Computed values

An I dopant on a Se site in tetradymite-type Bi2Te2Se (R-3m) (1 out of 7) was studied in HSE06+D3(BJ) (remark: doubtful: it includes the strain energy of another functional's geometry), where its substitution energy equals 0.53 eV.

Within TM, an As dopant on a Bi site in InBi (P4/nmm) (1 out of 16) (remark: doubtful: it includes the strain energy of another functional's geometry) is found to have a substitution energy of 0.13 eV.

A Hf dopant on an Yb site in YbPdTl (P31m) (1 out of 9) was studied in GGA-PBEsol, where its substitution energy equals 0.93 eV.

S substituting for P (9-fold site) in Ca2Ni12P7 (P-6) (1 in 14) was studied in PET-OMAD-S (machine-learned potential), where its substitution energy equals 0.33 eV.

A Sn dopant on a Ga site (6-fold site) in Ga2GeO5 (Pnnm) (1 out of 8) was studied in GGA-PBEsol, where its substitution energy equals 1.96 eV.

A Nb dopant on a Ta site in Ta2WVS8 (P-6m2) (1 out of 6) was studied in HSE06+D3(BJ) (remark: doubtful: it includes the strain energy of another functional's geometry), where its substitution energy equals 0.02 eV.

Within vdW-DF-cx, an Al dopant on a Mn site in MnGa2Se4 (I-4) (1 out of 5) (remark: doubtful: it includes the strain energy of another functional's geometry) is found to have a substitution energy of -0.67 eV.

Within HSE06, a Ta dopant on a Sc site (site 3 of 3) in Sc5Ti3N8 (R-3m) (1 out of 10) (remark: doubtful: it includes the strain energy of another functional's geometry) is found to have a substitution energy of 1.96 eV.